SiO₂ on a 4H-SiC(112̄0) substrate, Si atom (bonded to 3 O at 1.61 to 1.63 Å and 1 Si at 2.35 Å; 1.3 Å from the defect's centre; 4.8 Å into the amorphous SiO2 from the interface) at an O vacancy (charge 0; 4.4 Å into the amorphous SiO2 from the interface) in a stack / HSE06 ΔSCF (remark: atoms' shifts narrowly missed their lab check; one small model of the interface; the frozen core made Si's shifts 12% too large in test molecules; includes this model's interface dipole) / Si 2p core-level shift relative to the mean binding energy inside defect-free 4H-SiC 1.91 eV
nitrided SiO₂ film on the Si(001) substrate, Si atom (bonded to 1 F at 1.58 Å and 3 O at 1.61 Å; bonded to the added F; 5.7 Å into the amorphous SiO2 from the other interface) at a Si dangling bond (backed by three O) with added F (charge 0; 5.6 Å into the amorphous SiO2 from the interface) in a stack / r2SCAN ΔSCF on HSE06 geometries (remark: atoms' shifts narrowly missed their lab check; one small model of the interface; the frozen core made Si's shifts 12% too large in test molecules; includes this model's interface dipole) / Si 2p core-level binding-energy shift ΔE_B from the average peak position inside the pristine silicon 4.59 eV